trigonal Sn₄S₂Se₅Te (P3m1, trigonal) | r2SCAN-L | density of states within about 0.4 eV of the Fermi level: 0.148 states/eV per atom
Y6ZnCdN2 (P4/mmm), 1 + 1 superlattice | r2SCAN-L | density of states within about 0.4 eV of the Fermi level: 0.929 states/eV per atom
orthorhombic Gd₂B₃C₂ (Cmmm, orthorhombic) | mBEEF | density of states within about 0.4 eV of the Fermi level: 0.230 states/eV per atom | spin polarisation near the Fermi level: 5.30 % | largest spin moment on one atom: 6.929 μB
monoclinic Al₃Ta₄Si₃ (P2/m, monoclinic), 1 + 1 superlattice | AM05 | density of states within about 0.4 eV of the Fermi level: 0.455 states/eV per atom
cubic AlFe₃ (Fm-3m, cubic) | WC | density of states within about 0.4 eV of the Fermi level: 1.067 states/eV per atom | spin polarisation near the Fermi level: -17.77 % | largest spin moment on one atom: 2.302 μB [expt.: ordered moment = 2.2 μB (for Fe, Fe_I site with eight Fe neighbours, ordered compound)]
hexagonal AuCuTi (P6/mmm, hexagonal), 1 + 1 superlattice | LAK | density of states within about 0.4 eV of the Fermi level: 0.669 states/eV per atom
Pd6CuAuIn2 (C2), 1 + 1 superlattice | r2SCAN meta-GGA | density of states within about 0.4 eV of the Fermi level: 0.378 states/eV per atom
tetragonal RuFeV₂ (P4/mmm, tetragonal), 1 + 1 superlattice | DFT (PBEsol) | density of states within about 0.4 eV of the Fermi level: 1.228 states/eV per atom | spin polarisation near the Fermi level: 34.45 % | largest spin moment on one atom: 1.468 μB
trigonal Hf₆Ge₂N (P-31m, trigonal) | HSE06 hybrid DFT | density of states within about 0.4 eV of the Fermi level: 0.538 states/eV per atom
tetragonal SnCo₂Mn (P4/mmm, tetragonal) | r2SCAN meta-GGA | density of states within about 0.4 eV of the Fermi level: 0.742 states/eV per atom | spin polarisation near the Fermi level: -13.09 % | shear modulus (Hill average): 88.94 GPa | Young's modulus (Hill average): 223.1 GPa | elastic constant C11: 282.8 GPa | elastic constant C12: 68.10 GPa
HfTi2N (Cmc21) | vdW-DF-C09 | density of states within about 0.4 eV of the Fermi level: 0.782 states/eV per atom
Ti4NiPt (P4/nmm), 2 + 2 superlattice | HSE06 hybrid DFT | density of states within about 0.4 eV of the Fermi level: 0.508 states/eV per atom
tetragonal ZnCo₄Fe₂Si (P4/mmm, tetragonal), 1 + 1 superlattice | PBEsol+SOC | density of states within about 0.4 eV of the Fermi level: 0.556 states/eV per atom | largest spin moment on one atom: 2.739 μB | largest orbital moment on one atom, in size: 0.050 μB
Sc3BiSeS (Pmmm), 1 + 1 superlattice | DFT (PBEsol) | density of states within about 0.4 eV of the Fermi level: 0.528 states/eV per atom
AlInSe2 (Pmmm), 3 + 3 superlattice | DFT (PBEsol) | density of states within about 0.4 eV of the Fermi level: 0.298 states/eV per atom
rock-salt ScN | revTPSS | density of states within about 0.4 eV of the Fermi level: 0.037 states/eV per atom